DFT (LDA) gives FeAl2B6 [R-3m] (remark: doubtful: it includes the strain energy of another functional's geometry) a ΔHf of -0.1 eV/atom.